DFT results

MACE-MPA-0 (machine-learned potential) run on scandium tantalate (space group P-4m2, No. 115), under 4.5 GPa finished: atomic volume = 10.5 Å³/atom
GGA-PBEsol run on Ca3AsSb (space group Pm-3m, No. 221), -1.2% [110] uniaxial strain finished: frequency of the lowest Γ-point optical mode (negative values denote imaginary frequencies) = -62.83 1/cm
GFN1-xTB (tight binding) run on Pb4Te3Se (space group Pm-3m, No. 221), -1% [110] uniaxial strain finished: atomic volume = 29.1 Å³/atom
PBE+U run on Mg2GeZnO4 (space group R3m) finished: calculated energy band gap = 1.75 eV
GGA-PBEsol run on Sc4InN5 (space group C2/m, No. 12), -1.6% [001] uniaxial strain finished: calculated direct band gap = 1.256 eV
MACE-MPA-0+D3(BJ) (machine-learned potential) run on cubic rubidium lead iodide (space group Pm-3m, No. 221) (remark: without LO-TO splitting) finished: highest phonon wavenumber at q = 0 (without LO–TO splitting) = 78 1/cm
SCAN run on PtIrSi2 (space group Pm), on the lattice of PtNiSi2 finished: N(E) within ~0.4 eV of E_F = 0.142 states/eV per atom
GGA-PBEsol run on Ba2TiSnO6 (space group P4/mmm, No. 123) (remark: without LO-TO splitting) finished: highest phonon wavenumber at q = 0 (without LO–TO splitting) = 674 1/cm
PBE+D3(BJ) run on InGaSSe (space group P3m1, No. 156), (0001) biaxial strain, ε = +2.4% finished: a = 3.912 Å, unit-cell edge length c = 31.58 Å, calculated density = 4.690 g cm⁻³, average distance from each atom to its closest neighbor = 2.526 Å, shortest Se–X distance (X in the first shell) = 2.514 Å, longest Se bond length in the first coordination shell = 2.636 Å
PET-OMat-S (machine-learned potential) run on W3Re (space group Immm, No. 71) finished: frequency of the lowest Γ-point optical mode (negative values denote imaginary frequencies) = 79.40 1/cm
vdW-DF-cx run on lautite (CuAsS), +2.25% biaxial strain parallel to (001), zero out-of-plane strain finished: N(E) within ~0.4 eV of E_F = 0.088 states/eV per atom
GGA-PBE run on Ga5AlP2As4 (space group R3, No. 146), under 4 GPa finished: calculated direct band gap = 0.946 eV
GGA-PBEsol run on PbP, ultrathin sheet finished: electron affinity = 4.71 eV
GGA-PBEsol run on Ni4AlSi (space group P-6m2, No. 187) finished: heat of formation = -0.55 eV per atom
LDA run on Mg2SSe (space group R3m, No. 160) (remark: doubtful: it includes the strain energy of another functional's geometry) finished: heat of formation = -1.36 eV per atom
SevenNet-0 (machine-learned potential) run on Zn2GeSiN4 (space group Pc, No. 7), +2% [001] uniaxial strain finished: atomic volume = 11.2 Å³/atom